MACE-MPA-0 (machine-learned potential) predicts that ordered In<sub>1.5</sub>Ga<sub>0.5</sub>O<sub>3</sub> [No. 148] (R-3 configuration, 50% heteroatomic pairs) has a volume of 12 Å³/atom. SevenNet-0 (machine-learned potential) predicts that ScCu<sub>2</sub>InO<sub>4</sub> [No. 10] has a bulk modulus of 130 GPa. HSE06 predicts that ScAl<sub>2</sub>N<sub>3</sub> [No. 71] (constrained to the GaAl<sub>2</sub>N<sub>3</sub> lattice) has a calculated smallest direct gap of 3.565 eV. HSE06@PBE predicts that ordered PbHgS<sub>1.75</sub>Se<sub>0.25</sub> [No. 8] has a calculated band gap of 1.7 eV. r2SCAN+rVV10 gives ordered Ge<sub>0.5</sub>Si<sub>0.5</sub>P [No. 156] an energy of formation of -0.1 eV/atom. PBE gives MgZnZr4O10 [Amm2] a calculated smallest direct gap of 4.413 eV. PBE0 predicts that VBrCl [No. 8] (at p = 0.5 GPa) has a calculated band gap of 4.7 eV. LDA gives WMoO6 [P21/m] (+2.25% biaxial strain in the (001) plane) a hole mass (harmonic mean over directions) of 1.751 m_e.